First-principles data

formula	symmetry	system	functional	remark	result
HfTa4Nb5	P4/mmm	(101) surface, 12.9 Å film	vdW-DF3-opt1	-	DOS within ~0.2 eV of E$_{F}$ 1.268 states/eV per atom
NbAuAl	I4mm	(110) surface, 8.4 Å film	DFT-LDA	-	DOS within ~0.2 eV of E$_{F}$ 0.575 states/eV per atom
FeCo$_{2}$(110) surface	C2/m	10.2 Å slab	r2SCAN meta-GGA	-	DOS within ~0.2 eV of E$_{F}$ 0.681 states/eV per atom; maximum site-projected spin moment 3.176 μB
Zr5NbC5	C2/m	(100) surface, 4.9 Å film	HSE06 hybrid DFT	-	DOS within ~0.2 eV of E$_{F}$ 0.394 states/eV per atom
Nb$_{4}$Ir$_{5}$Zn(110) surface	P4/mmm	8.1 Å slab	HSE06 hybrid DFT	-	DOS within ~0.2 eV of E$_{F}$ 0.688 states/eV per atom
ZrIn$_{2}$Ga	I4/mmm	-	DFT (PBEsol)	-	DOS within ~0.2 eV of E$_{F}$ 0.299 states/eV per atom; mean Fermi speed 7.256 10⁵ m/s; isotropic shear modulus μ (Hill approximation) 63.56 GPa; Hill-averaged Young's modulus 156.1 GPa; c$_{11}$ 162.2 GPa; c$_{12}$ 90.17 GPa
Ba2Pt4InSn	P-3m1	(10-10) surface, 12.0 Å film	HSE12	-	DOS within ~0.2 eV of E$_{F}$ 0.413 states/eV per atom
FeCoNi$_{3}$(110) surface	I4mm	5.2 Å slab	DFT-LDA	-	DOS within ~0.2 eV of E$_{F}$ 1.594 states/eV per atom; degree of spin polarisation around E$_{F}$ -72.13 %; maximum site-projected spin moment 3.050 μB
CsNaSb(100) surface	I4/mmm	5.5 Å slab	r2SCAN+rVV10	-	DOS within ~0.2 eV of E$_{F}$ 0.483 states/eV per atom
Ir2NiO6	P42/mnm	(100) surface, 4.4 Å film	DFT (PBEsol)	-	DOS within ~0.2 eV of E$_{F}$ 0.603 states/eV per atom; degree of spin polarisation around E$_{F}$ -28.35 %; maximum site-projected spin moment 0.266 μB
Sc$_{2}$CuSe	Cmcm	-	r2SCAN meta-GGA	-	DOS within ~0.2 eV of E$_{F}$ 0.575 states/eV per atom
BaAg5Ga2	Immm	(010) surface, 7.5 Å film	r2SCAN meta-GGA	doubtful	DOS within ~0.2 eV of E$_{F}$ 0.450 states/eV per atom